{"formula": "α-cristobalite SiO2(101) at a hydroxyl coverage of 4.9 nm⁻² (one OH per silanol Si)", "case": "reaction O-H* + Si(OEt)4 + H2O → O-Si(OEt)3* + EtOH + H2O (first ligand exchange), 1.63 nm² surface cell", "xc": "rev-vdW-DF2//r2SCAN+rVV10", "remark": "not checked against measurements", "coadsorption energy of the two molecules before reaction (negative when bound) [eV]": -1.96, "ΔE_rxn (separated reactants → separated products) [eV]": -0.77, "reaction energy from separated reactants to separated products at the most favorable site found [eV]": -0.97, "ΔE_rxn from separated reactants to products still adsorbed on the surface [eV]": -1.82, "joint desorption energy of the two gaseous products [eV]": 1.05}